formula  system  method  remark  E_act (adsorbed reactants → TS) [eV]  ΔE_TS (vs. separated reactants) [eV]  reverse activation energy relative to the adsorbed products [eV]  maximum rise in energy from any state to a later one on the full reaction and desorption profile [eV]
α-cristobalite SiO2(101) at a hydroxyl coverage of 4.9 nm⁻² (one OH per silanol Si)  reaction O-Zr(NMe2)2(OH)* + H2O → O-Zr(NMe2)(OH)2* + HNMe2 (co-reactant's ligand exchange; following O-H* + Zr(NMe2)4 → O-Zr(NMe2)3* + HNMe2 and then O-Zr(NMe2)3* + H2O → O-Zr(NMe2)2(OH)* + HNMe2; the grafted Zr is bonded to one O and one OH of the surface), in-plane supercell area of 1.63 nm²  rev-vdW-DF2//r2SCAN+rVV10  r2SCAN+rVV10 missed its lab check on barriers; a barrierless path may exist; a lower path may exist  0.42  -0.36  0.87  0.87